compound & space group & system & functional & remark & heat of formation [eV atom⁻¹] \\
\hline
Sn2SSe3 & Pm & sheet, 1 layer & PBEsol+D3(BJ) & doubtful: it includes the strain energy of another functional's geometry & -0.29 \\